First-principles data

[r²SCAN] sulvanite-type Cu3NbS4, (100)-oriented surface, top layer a half-occupied layer of Cu, then 2 S, from the bulk band edges: electron affinity = 2.96 eV
[PBE0] alpha-Al2O3 (space group R-3c), Mg on Al's site next to a vacancy of Al (remark: Mg_Al–v_Al(+1) can rearrange into a lower defect; the host may rearrange around Mg_Al–v_Al(+1); Mg_Al–v_Al can rearrange into a lower defect; v_Al(+2) can rearrange into a lower defect; the host may rearrange around v_Al(+2); v_Al can rearrange into a lower defect): association energy (positive means attraction) for Mg_Al⁻¹ + v_Al⁺² ⇌ (Mg_Al-v_Al)⁺¹ = 1.02 eV
[r2SCAN+U] strontium iron ruthenium oxide (Sr3Fe2RuO9) (space group P-3m1): magnetization = 0.39 T, spin polarization P at the Fermi energy = 100 %
[r2SCAN with HSE06 band edges] LiNbO3-type MgTiO3, missing titanium atom (remark: further charges may be stable): no. of unpaired electrons for defect charge +4 = 0.00, no. of unpaired electrons for defect charge +3 = 1, no. of unpaired electrons for defect charge +1 = 1, no. of unpaired electrons for defect charge 0 = 0.00, no. of unpaired electrons for defect charge -3 = 1, no. of unpaired electrons for defect charge -4 = 0.00
[r²SCAN] vanadium gallium carbide (V6Ga2C) (space group I4/mmm), (001)-oriented surface, top layer V4C, then V and, on the other side, top layer V, then 2 Ga: γ_avg = 2.36 J/m², mean direction-averaged surface stress (tensile positive) = 2.3 N/m
[r²SCAN] CoP (space group Pnma), (001) surface, ending in P over Co: local moment on the cobalt atoms nearest the surface = 0.00 μ_B
[r2SCAN with HSE06 band edges] hafnium tin oxide (Hf3SnO8) (space group P2), nitrogen on the oxygen site, Wyckoff 2e, x = 0.23, y = 0.92, z = 0.33: trap level Et − Ev (+1/0) = 1.32 eV, trap depth Ec − Et (+1/0) = 4.19 eV, trap level Et − Ev (0/-1) = 2.51 eV, trap depth Ec − Et (0/-1) = 3.00 eV
[r2SCAN+rVV10] HgGeTe (space group P3m1), (01-11)-oriented surface, top layer HgGe, then Te and, on the other side, top layer Te, then HgGe: γ_avg = 0.37 J/m², mean direction-averaged surface stress (tensile positive) = -0.2 N/m
[HSE06] lithium scandium oxide (LiScO2) (space group I41/amd), praseodymium on the lithium site (remark: 4f levels left out): trap level Et − Ev (-1/-2) = 5.63 eV, trap depth Ec − Et (-1/-2) = 0.13 eV
[r2SCAN+rVV10 with HSE06 band edges] cesium aluminum antimonide (Cs3Al2Sb3) (space group P21/m), magnesium on the aluminum site (remark: further charges may be stable): no-phonon line energy for electron trapping by the defect in charge state 0 = 1.01 eV
[r2SCAN+rVV10] AuAsTe4 (space group C2/m): cell volume per atom = 26.5 Å^3/atom
[r²SCAN] aluminum tungsten oxide (Al2WO6) (space group P42/mnm), neutral missing oxygen atom, O-rich chemical potentials, position 8j, (x, y, z) = (0.3, 0.3, 0.33): unrelaxed E_form = 6.65 eV, total magnetic moment change ΔM = 1.9 μ_B
[HSE06] tetragonal ZnP2, missing phosphorus atom, on the 8b lattice site at 0.01, 0.02, 0.37: trap level Et − Ev (+1/0) = 0.92 eV, trap depth Ec − Et (+1/0) = 1.22 eV, trap level Et − Ev (0/-1) = 1.27 eV, trap depth Ec − Et (0/-1) = 0.88 eV
[r2SCAN+rVV10] Ti0.103Zr0.897S2 (space group P-3m1), random alloy: E_form = -1.76 eV per atom
[r2SCAN with HSE06 band edges] AgAlSeS (space group Cc), fluorine on the selenium site: trap level Et − Ev (+1/-1) = 1.94 eV, trap depth Ec − Et (+1/-1) = 0.75 eV
[HSE06] HfO2 (space group Pca21), Si on Hf's site next to Ti on Hf's site: association energy (positive means attraction) for EF = Ev + Eg/2 = 0.47 eV, association energy (positive means attraction) for neutral defects = 0.47 eV
[r²SCAN] Dy-Rh-In compound DyRhIn5 (space group P4/mmm), (112)-oriented surface, top layer 2 In, then DyRhIn: surface energy per unit area = 0.90 J/m²
[r2SCAN+rVV10] rocksalt BaTe, (210)-oriented surface, top layer a half-occupied layer of BaTe, then BaTe, from the bulk band edges: electron affinity = 2.68 eV [expt.: BaTe (cubic, Fm-3m): electron affinity 1.43 eV (298 K)]
[r²SCAN] yttrium zirconium oxide (Y4Zr3O12) (space group P-1), (01-1)-oriented surface, top layer O, then O, O, O and O: Δz of surface O (positive away from the slab center) = -0.14 Å
[r2SCAN+rVV10 with HSE06 band edges] bulk Janus 3R-MoSeS, selenium antisite on the molybdenum site: no-phonon line energy for electron trapping by the defect in charge state 0 = 0.79 eV, relaxation energy E_rel (electron capture, initial charge 0) = 0.05 eV, emission peak energy for radiative electron capture in charge state 0 = 0.74 eV, PL FWHM (300 K, electron capture, initial charge 0) = 0.12 eV
[HSE06] thallium bismuth sulfide (TlBiS2) (space group R-3m), sulfur antisite on the thallium site (remark: further charges may be stable): trap level Et − Ev (+1/0) = 0.83 eV, trap depth Ec − Et (+1/0) = 0.00 eV
[r²SCAN] MoPt (space group Pmma), (001) surface, ending in Pt over Mo: Δz of surface Pt (positive away from the slab center) = -0.15 Å
[r²SCAN] NbNi3 (space group Pmmn), (100) surface, ending in NbNi3 over NbNi3: surface energy per unit area = 2.38 J/m²
[HSE06] HgCd3Te4 (space group I-42m), Te vacancy (remark: further charges may be stable): trap level Et − Ev (+2/0) = 0.75 eV, trap depth Ec − Et (+2/0) = 0.40 eV